First-principles data

magnesite (magnesium carbonate); r²SCAN; static relative permittivity: 7; vs observed: static permittivity = 8.1 (291 K, at 0.2 MHz)
SiTe in Cm; r2SCAN+rVV10 (remark: has imaginary modes); most negative vibrational frequency of the lattice: -36 cm^-1; highest lattice vibrational frequency: 498 cm^-1; frequency of the uppermost LO branch as q → 0: 491 cm^-1
CdI2-type nickel dioxide, electron carriers; HSE06 + SOC; Seebeck coefficient at 900 K and a carrier concentration of 1e+18 cm⁻³: -789 uV/K; Seebeck coefficient at 900 K and a carrier concentration of 1e+19 cm⁻³: -591 uV/K; Seebeck coefficient at 900 K and a carrier concentration of 1e+20 cm⁻³: -394 uV/K; Seebeck coefficient at 900 K and a carrier concentration of 1e+21 cm⁻³: -207 uV/K
ordered Sc0.25Ga0.75N in No. 8, hole transport; r2SCAN + SOC; peak τ-scaled power factor σS²/τ at room temperature: 19 ×10¹⁰ W/(m K² s); peak τ-scaled power factor σS²/τ at 600 K: 38 ×10¹⁰ W/(m K² s); peak τ-scaled power factor σS²/τ at 900 K: 46 ×10¹⁰ W/(m K² s)